We ran SevenNet-0 (machine-learned potential) on monoclinic Hf2Nb2Mo2C5 (Cm) and found that its bulk modulus is 233 GPa. When the trigonal Si2CGe (11-20) surface (P3m1) (7.0 Å thick) is calculated with optB88-vdW, the ionization energy is 4.76 eV. When a sheet of Janus PtSSe (P3m1) (1 layer) is calculated with DFT-LDA (remark: doubtful), the ionization energy is 6.53 eV. We ran GGA-PBE on the orthorhombic HfPdSi (001) surface (Pnma) (15.2 Å thick) and found that its work function is 3.82 eV.